Computed values

r2SCAN run on magnesium boride (Mg2B) in P-3m1, No. 164, (0001) facet finished: surface energy = 0.67 J/m²
PBEsol run on MgSi4C4O in P3m1, (0001) surface finished: surface energy = 2.35 J/m²
r²SCAN+rVV10 run on intermetallic Ba5Ga2 in Ibam, No. 72, (211) facet finished: surface energy = 0.42 J/m²
r²SCAN+rVV10 run on SrMgCl4 in I41/a, (001) surface finished: surface energy = 0.36 J/m²
r2SCAN run on Mg3Ru(SO4)4 in C2/m, (112) surface finished: surface energy = 0.80 J/m²
r²SCAN+rVV10 run on iridium telluride (IrTe3) in Im-3, No. 204, (301) facet finished: surface energy = 0.15 J/m²
r2SCAN run on Fe4AlSi3 in P4/mmm, (100) surface, no spin finished: surface energy = 2.42 J/m²
r2SCAN run on La3Lu2Al3O12 in Ia-3d, (100) surface (remark: may be polar) finished: surface energy = 1.63 J/m²
r²SCAN+rVV10 run on calcium bromide (CaBr2) in Pa-3, No. 205, (111) facet finished: surface energy = 0.33 J/m²
r²SCAN+rVV10 run on tantalum monosulfide (TaS) in P4/nmm, No. 129, (112) facet finished: surface energy = 0.60 J/m²
r²SCAN+U+rVV10 run on FeAs2O4 in P42/mbc, No. 135, (100) facet finished: surface energy = 0.61 J/m²
r2SCAN run on zirconium diantimonide (ZrSb2) in Pnma, No. 62, (101) facet finished: surface energy = 0.83 J/m²
r2SCAN run on manganese rhodium antimonide (Mn2Rh3Sb) in P-3m1, No. 164, (11-20) facet finished: surface energy = 1.53 J/m²
r2SCAN run on scandium molybdenum nitride (Sc3Mo8N16) in P2/m, No. 10, (001) facet finished: surface energy = 1.85 J/m²
r²SCAN+rVV10 run on ordered InSb0.25As0.75 in Pmn21, No. 31, (120) facet finished: surface energy = 0.57 J/m²
r2SCAN run on Ba15GdMnSc15O40 in P1, No. 1, (-111) facet finished: surface energy = 1.03 J/m²